Task: estimate the r2SCAN+rVV10 result for ThOsH6 (R-3m) (+2% biaxial strain in the (10-10) plane).
Answer: volume per atom 8.8 Å3/atom

Task: estimate the MACE-MPA-0 (machine-learned potential) result for Nb8AsP7 (Cmm2) (+0.8% isotropic strain within the (010) plane).
Answer: volume per atom 15.9 Å3/atom

Q: What does LDA give for α-gallium oxide?
A: The computed minimum direct energy gap is 3.388 eV.
As measured, it has a smallest direct gap of 5.32 eV (corundum).

Task: estimate the r2SCAN+SOC result for Lu4CS3 (I4/mmm).
Answer: volume per atom 18.4 Å3/atom

Task: estimate the r²SCAN result for Sr3SSe2 (Immm).
Answer: v_t (polycrystal) 2.739 km s⁻¹ and θ_D from elastic constants 291.1 K

Task: estimate the GGA-PBEsol result for K4CdP2 (R-3m).
Answer: computed minimum direct energy gap 0.964 eV

Task: estimate the DSH result for Ba4AsSe2I (P2/m).
Answer: computed electronic band gap 1.39 eV

Task: estimate the HSE06+BSE result for LiAlO2 (I-42d).
Answer: lowest direct exciton binding energy 0.944 eV, energy of the first bright exciton 6.226 eV and index of refraction n at a wavelength of 589 nm accounting for electron-hole attraction 1.704
In experiments on LiAlO2 (phase not stated), the refractive index is 1.6223 (at 589 nm, middle principal value).

Q: What does HSE06 give for HgMgSe2 (Pmc2_1) (+3.6% isotropic strain within the (001) plane)?
A: The computed electronic band gap is 1.38 eV.

Q: What does r²SCAN give for VB3 (R-3m) (at the lattice parameters of WB3)?
A: The lowest optical-branch frequency at the BZ center (negative for an imaginary mode) is 225.2 cm-1.

Q: What does PBEsol+D3(BJ) give for BaRaCaSO6 (F-43m)?
A: The bulk elastic modulus is 137 GPa.

Q: What does Stillinger-Weber (force field) give for Zn5S3Te2 (C2) (-1.5% uniaxial deformation along [010])?
A: The volume per atom is 23.3 Å3/atom.